Calculated properties

When the complex formed by a C interstitial and a substitutional Ge atom (Cᵢ–Ge_C) in cubic diamond (C) (charge -1, spin 1/2, about Cs symmetry, nucleus: C with 3 C at 1.40 to 1.44 Å and 1 Ge at 1.81 Å, 1.4 Å from the atom with the most spin) is calculated with DD-PBE0 on HSE06 geometries, the ¹³C isotropic hyperfine parameter a_iso is -26.0 MHz, the b(¹³C) (where A∥ = a + 2b) is -1.46 MHz and the atomic spin population (Voronoi partitioning) is 0.001 electrons.
We ran HSE06 on Al on Si's site next to Ge on Si's site in 4H-SiC [P63mc] (4H polytype, charge 0, spin 1/2, on the hexagonal site of Si and the hexagonal site of Si, about C1 symmetry, nucleus: C with 3 Si at 1.85 to 1.87 Å and 1 Al at 2.01 Å, with the most spin) (remark: probably depends on the cell's size) and found that its ¹³C isotropic hyperfine parameter a_iso is 15.4 MHz, its b(¹³C) (where A∥ = a + 2b) is 18.1 MHz, its atomic spin population (Voronoi partitioning) is 0.174 electrons, its s-projected spin magnetization within the atom's PAW sphere is 0.005 electrons and its PAW-sphere p spin population of the atom is 0.102 electrons.